[r²SCAN+rVV10] tetragonal gallium orthoniobate (GaNbO₄) (I4₁md): conduction-band effective mass = 1.15 m_e
[GGA-PBEsol] rhombohedral TlGeI₃ (R3̄) (remark: doubtful): conduction-band effective mass = 0.54 m_e
[HSE] chalcopyrite ZnSiSb₂: conduction-band effective mass = 0.16 m_e
[MGGAC] tetragonal LiAgAl₂Se₄ (I4̄): conduction-band effective mass = 0.26 m_e
[mBJ] TiSiC2 (P-4m2): conduction-band effective mass = 0.62 m_e
[HSE] monoclinic Rb₄HFBr₂ (P2/m) (remark: doubtful): conduction-band effective mass = 0.98 m_e
[r²SCAN] Pb2ZnSeTe2 (I-4m2): conduction-band effective mass = 0.53 m_e
[optB88-vdW] K2TlAsCl6 (R3): conduction-band effective mass = 0.72 m_e
[GGA-PBEsol] hexagonal LaAlCO (P6₃mc): conduction-band effective mass = 0.52 m_e
[GLLB-SC] monoclinic Ba₂ReH₇ (Cm): conduction-band effective mass = 0.91 m_e
[SCAN] cubic trigold nitride (Au₃N) (Pm3̄m): conduction-band effective mass = 0.32 m_e
[AM05] Cs2KNaOAt2 (Immm): conduction-band effective mass = 0.29 m_e